First-principles data

surface reaction CCHCH2CCCH2CHC(ads) + O(ads) → CCHCH2CCCHCHC(ads) + OH(ads) on Rh(211)
functional: rev-vdW-DF2
remark: this method missed its lab check
activation energy relative to the separately adsorbed reactants: 0.94 eV

the gas-phase reaction W(NEtMe)6 → W(NHMe)(NEtMe)5 + C2H4
functional: r²SCAN-D4//PBE0-D3(BJ)
remark: not checked against measurements
ΔrH(298 K): 68.0 kJ mol⁻¹

the aqueous equilibrium [Ga(H2O)6]³⁺ + F⁻ ⇌ [GaF(H2O)5]²⁺ + H2O
functional: LC-ωPBE-D3(BJ)/SMD//B3LYP-D4 with no outer waters
remark: the same calculation in ωB97M-V/SMD missed its lab check; the method's mean absolute error on like measurements is 8.8 log units
log10 of the stability constant at 25 °C: 22.6

amorphous InGaZnO4 (cooled at 270 K/ps), In atom (neighbours O at 2.04, 2.09, 2.12 and 2.20 Å; nearest metal Ga at 3.26 Å; 2.16 Å from the defect) with the most spin in its sphere at an O vacancy (charge +1; the missing O was bonded to 2 In and 2 Zn; nearest metals Zn at 1.9 Å, In at 2.2 Å, In at 2.3 Å, Zn at 2.5 Å and Zn at 3.2 Å)
functional: LAK on r²SCAN geometries
remark: a learned potential made the glass; this form is never the stable one in HSE06
local s spin magnetization inside the PAW sphere: 0.050 electrons
p-orbital spin population in the atom's PAW sphere: 0.029 electrons
d-projected spin population within the atomic PAW sphere: 0.006 electrons

La on Si's site in a stack of amorphous SiO2 between Ru(0001) electrodes with 1.1 more O per nm², 2.8 Å from the electrode surface plane at interface 1, coordinated by 4 O, 10.5×10¹³ cm⁻²
functional: LAK
remark: one site in one model; includes another atom's leaving its site; only its sign was checked against measurements
Δφbn (positive if EWF rises): 0.28 eV

dissociation of adsorbed MoOCl4 into adsorbed MoCl4 and O on H-precovered Mo(321) (10.8 H atoms per nm²), cell cross-section 1.11 nm^2
functional: harmonic transition-state theory on rev-vdW-DF2
remark: this method missed its lab check on clean surfaces' barriers; the barrier may be too high, as the path starts above the reactants' lowest state; the layer rearranges into a higher form than its reference, and a lower one may exist; may be too fast, as any rise to the separated fragments isn't counted; further bonds break past the saddle
log10 γ (reaction probability per gas-phase collision with the surface, no blocking by the layer, 300 °C): 0.0

V_O in a-In-Ga-Zn-O (In:Ga:Zn = 2:1:2), structure 2, 161 atoms per cell
functional: HISS + transition-state theory with r²SCAN prefactors
remark: a learned potential made the glass; not checked against measurements
Ea(D) of the defect (q = +2, 100–400 °C): 1.50 eV
log10 of the Arrhenius prefactor of the diffusivity in cm²/s for charge +2 between 100 and 400 °C: -1.8

bare alpha-Al2O3 (0001), O atom (in C3H5O2; bonded to C, and to Al of the surface) of reacted EtCOOH (split into C3H5O2 (on Al) and H (on O)), θ = 0.73 nm⁻²
functional: r²SCAN ΔSCF on r²SCAN+rVV10 geometries
remark: not checked against measurements; other products may be lower
core-level O 1s binding-energy shift (relative to O bonded to C in gaseous EtCOOH): -0.57 eV
initial-state part of the O 1s shift (relative to O bonded to C in gaseous EtCOOH): 0.53 eV
final-state (screening) part of the O 1s shift (relative to O bonded to C in gaseous EtCOOH): -1.10 eV